Calculated properties

compound	space group	case	method	remark	result	experimental value
ordered Zr0.4Ti0.6N	R-3m	at a pressure of 1.5 GPa	DFT (PBEsol)	-	cell parameter a 3.076 Å; lattice parameter c 37.57 Å; density 6.411 g/cm3; average distance from each atom to its closest neighbor 2.152 Å; smallest first-neighbour distance of titanium 2.131 Å; maximum first-shell Ti–neighbour separation r_max 2.132 Å	-
ordered ZnGa0.5Al1.5O4	Cm	+0.8% isotropic strain within the (100) plane	DFT (PBEsol)	-	effective mass of electrons 0.29 m_0	-
ZrN	P63/mmc	-1.5% uniaxial strain along [11-20]	DFT (PBEsol)	-	DOS within ~0.2 eV of EF 0.264 states/eV per atom	-
Ga2CS	R3m	-	rev-vdW-DF2	-	effective mass of electrons 0.32 m_0	-
Pb2TiSnO6	I4mm	at a pressure of 1.5 GPa	DFT (PBE)	-	atomic volume 14.5 Å^3/atom	-
ScAl3O6	Pm	constrained to the GaAl3O6 lattice	DFT (PBE)	doubtful	hole effective mass (harmonic mean over directions) 2.286 m_0	-
Na2ZnSiO4	Pc	-1.2% biaxial strain in the (001) plane	revPBE	doubtful	hole effective mass (harmonic mean over directions) 2.961 m_0	-
CaAl2HfO6	I-42m	-	SevenNet-l3i5 (machine-learned potential)	without LO-TO splitting	highest-frequency Γ mode without LO–TO splitting 763 1/cm	-
rock-salt vanadium monocarbide	Fm-3m	-	PET-OMAD-S (machine-learned potential)	-	aggregate compressional wave velocity VP 9.316 km/s; polycrystalline shear wave velocity 5.441 km/s; Debye temperature ΘD from the average sound velocity 872.9 K	-
rock-salt gallium(III) nitride	-	(001) in-plane biaxial strain of -4.5%, no out-of-plane cell relaxation	DFT (PBE)	-	lowest optical phonon frequency at Γ (imaginary shown as negative) 138.2 1/cm	-
ScAlO3	R3c	-	MACE-MPA-0 (machine-learned potential)	-	lowest optical phonon frequency at Γ (imaginary shown as negative) 224.8 1/cm	-
NbSnS3Se	P3m1	-	SevenNet-l3i5 (machine-learned potential)	doubtful: it includes the strain energy of another functional's geometry	formation energy -0.47 eV per atom	-
RbScCuN2	P-4m2	[100]–[001] shear strain: +3.6%	DFT (PBE)	-	average distance from each atom to its closest neighbor 2.293 Å; smallest first-neighbour distance of scandium 2.104 Å; maximum first-shell Sc–neighbour separation r_max 2.106 Å	-
10H-silicon carbide	P3m1	+2% [0001] uniaxial strain	GLLB-SC	-	theoretical smallest valence-to-conduction band gap at the same k-point 4.370 eV	unstrained SiC (cubic, F-43m): smallest direct gap = 6.0 eV (300 K)
CdPbS2	P4/mmm	at a pressure of 6 GPa	DFT-LDA	without LO-TO splitting	highest-frequency Γ mode without LO–TO splitting 255 1/cm	-
ReMn2Sn	Fm-3m	-	PET-OMat-S (machine-learned potential)	without LO-TO splitting	highest-frequency Γ mode without LO–TO splitting 240 1/cm	-